Computed values

formula  space group  method  remark  formation energy [eV per atom]  expt.
Hg3 Se1 Te3 Zn1  #123  MACE-MPA-0 (machine-learned potential)  -  -0.06  -
Ge1 Si1 Ta1 Zr1  #25  PET-OMat-S (machine-learned potential)  -  -0.36  -
Cl3 Mg3 P1  #221  DFT-PBEsol  -  -1.43  -
Au2 Cd1 Cl6 Mn1  #146  DFT-PBE  doubtful: it includes the strain energy of another functional's geometry  -0.65  -
Ga1 In1 O3  #167  DFT-r2SCAN  doubtful: it includes the strain energy of another functional's geometry  -1.87  -
Cd1 Pb1 S1 Se1  #187  r2SCAN+rVV10  doubtful: it includes the strain energy of another functional's geometry  -0.45  -
Al5 Mo3  #123  DFT-r2SCAN  -  -0.16  -
Ga3 In2 N8 Sb3  #6  WC  doubtful: it includes the strain energy of another functional's geometry  0.12  -
Co3 Ta1 Ti2  #123  SevenNet-l3i5 (machine-learned potential)  -  -0.32  -
Cd2 S3 Se2 Zn3  #160  MACE-MPA-0+D3(BJ) (machine-learned potential)  -  -0.70  -
Zr3HfO8  P-43m  DFT-r2SCAN  -  -3.79  -
SiGe  P63/mmc  DFT-PBEsol  -  0.27  -
Pb6C5Ge  P3m1  DFT-r2SCAN  doubtful: it includes the strain energy of another functional's geometry  1.30  -
Nd2O2Te  P-3m1  DFT-PBEsol  -  -2.83  -
TiPbCSn  Pmm2  MACE-MPA-0 (machine-learned potential)  -  0.83  -
silicon disulfide  #137  DFT (LDA)  -  -0.70  SiS2 (Ibam): formation enthalpy = -0.8658 eV/atom (298 K)
rhombohedral LaCuO<sub>3</sub>  -  DFT-r2SCAN  -  -2.30  -
GeSc2Te4  R-3m  DFT-PBEsol  -  -0.28  -
Mg3 O8 Pb5  #44  DFT-PBEsol  -  -1.57  -
B1 Hg3 N3  #123  DFT-PBE  doubtful: it includes the strain energy of another functional's geometry  0.81  -
Cl4 Mg1 Zn1  #10  DFT-r2SCAN  doubtful: it includes the strain energy of another functional's geometry  -1.75  -
C1 Pb2 Se1 Te5  #156  DFT-PBE  doubtful: it includes the strain energy of another functional's geometry  0.39  -
Al2 Cd1 O6 Zn2  #160  DFT-PBEsol  -  -2.04  -
Al1 Cu2 Ga1 O4  #162  SevenNet-l3i5 (machine-learned potential)  -  -1.70  -
Ga1 In3 N4  #186  DFT (LDA)  doubtful: it includes the strain energy of another functional's geometry  -0.32  -
Ca2 O6 Ti1 Zr1  #225  DFT-r2SCAN  doubtful: it includes the strain energy of another functional's geometry  -3.43  -
Al2 La1 O6 Ti1  #164  SCAN  doubtful: it includes the strain energy of another functional's geometry  -3.22  -
orthorhombic beryllium silicon nitride  #33  DFT-PBE  -  -1.23  -
Cd1 In4 Mg1 O8  #216  rSCAN  doubtful: it includes the strain energy of another functional's geometry  -1.93  -
MoReTe4  P-6m2  PET-OMat-S (machine-learned potential)  doubtful: it includes the strain energy of another functional's geometry  -0.05  -
Ta3Mo5Si8  Pmm2  DFT-PBEsol  doubtful: it includes the strain energy of another functional's geometry  -0.32  -
Ge5 Si5 Sn2  #156  DFT-PBE  -  0.10  -